Computed values

With DFT (r2SCAN), we obtain for YNbO3 (P-1, no. 2) a ΔE_f of -3.22 eV/atom.

With DFT (r2SCAN), we obtain for ordered Sr0.4Ca0.6O (Pmmn, no. 59) a ΔE_f of -3.09 eV/atom.

With r²SCAN+rVV10, we obtain for Sr2YBiSe5 (C2/m, no. 12) a ΔE_f of -1.78 eV/atom.

With r²SCAN+U, we obtain for Y4Cu4O9 (Pmm2, no. 25) a ΔE_f of -2.56 eV/atom.

Calculations on SrMn2As2 (P-3m1, no. 164) with DFT (r2SCAN) yield a ΔE_f of -0.93 eV/atom.

Calculations on ScWP2 (P-1, no. 2) with r²SCAN+rVV10 yield a ΔE_f of -0.87 eV/atom.

With r²SCAN+rVV10, we obtain for Rh2Al2Bi (P-3m1) a ΔE_f of -0.42 eV/atom.

With r²SCAN+rVV10, we obtain for Ca3ZrO5 (C2/m, no. 12) a ΔE_f of -3.42 eV/atom.

Calculations on Sc2RhO5 (C2/m) with DFT (r2SCAN) yield a ΔE_f of -2.70 eV/atom.

With DFT (r2SCAN), we obtain for B-gadolinia a ΔE_f of -3.70 eV/atom. Measurements on it find a formation enthalpy of -1815.6 kJ/mol (monoclinic, 298 K).

Calculations on ScAlTiO5 (Pnma) with DFT (r2SCAN) yield a ΔE_f of -3.49 eV/atom.

Calculations on Fe2AlSb (P4mm, no. 99) with r²SCAN+rVV10 yield a ΔE_f of -0.01 eV/atom.

Calculations on GdScO3 (gadolinium scandate) (Cmcm, no. 63) with DFT (r2SCAN) yield a ΔE_f of -3.75 eV/atom.

With DFT (r2SCAN), we obtain for InTa2N2 (I4/mmm, no. 139) a ΔE_f of -0.70 eV/atom.

Calculations on BaSnRuO5 (R-3m, no. 166) with DFT (r2SCAN) yield a ΔE_f of -1.93 eV/atom.

Calculations on ZnHfWO6 (R3, no. 146) with r²SCANh yield a ΔE_f of -2.61 eV/atom.

Calculations on CrTaO4 (Pmmm) with DFT (r2SCAN) yield a ΔE_f of -2.66 eV/atom.

Calculations on YScZrO5 (P4mm, no. 99) with DFT (r2SCAN) yield a ΔE_f of -3.74 eV/atom.

Calculations on (H3O)Fe2O(AsF5)(AsF6)3F2 (P21/m, no. 11) with r²SCAN+U+rVV10 yield a ΔE_f of -2.14 eV/atom.

With r²SCAN+rVV10, we obtain for La3BiS3 (R3c, no. 161) a ΔE_f of -2.13 eV/atom.

With HSEsol, we obtain for cubic Cs2CuSbCl6 a ΔE_f of -1.40 eV/atom.

Calculations on CaGePN3 (Pna21, no. 33) with DFT (r2SCAN) yield a ΔE_f of -0.82 eV/atom.

With r²SCAN+rVV10, we obtain for 2H-gallium antimonide a ΔE_f of -0.20 eV/atom. In the lab, GaSb (F-43m) shows a formation enthalpy of -41.8 kJ/mol (298 K).

With r²SCAN+rVV10, we obtain for MgMoF8 (P21, no. 4) a ΔE_f of -3.02 eV/atom.

With DFT (r2SCAN), we obtain for CuInO (P-3) a ΔE_f of -0.93 eV/atom.

With r²SCAN+D4, we obtain for Bi2ZnTiO6 (P3) a ΔE_f of -1.91 eV/atom.

Calculations on Fe2TiSi (Pnma, no. 62) with DFT (r2SCAN) yield a ΔE_f of -0.30 eV/atom.

With r²SCAN+rVV10, we obtain for Al2Se3 (C2/m) (no spin) a ΔE_f of -0.95 eV/atom. In experiments on Al2Se3 (phase not stated), the formation enthalpy is -129 kcal/mol, or -1.119 eV/atom (298 K).

Calculations on Mn3CoNi2 (C2/m, no. 12) with DFT (r2SCAN) yield a ΔE_f of -0.04 eV/atom.

Calculations on Ni3AgAs3 (Pm, no. 6) with r²SCAN+rVV10 yield a ΔE_f of -0.22 eV/atom.

With r²SCAN+U, we obtain for GaTi3O6 (Pmn21, no. 31) a ΔE_f of -2.94 eV/atom.

Calculations on PtSiSb2 (Pmn21, no. 31) with r²SCAN+rVV10 yield a ΔE_f of -0.37 eV/atom.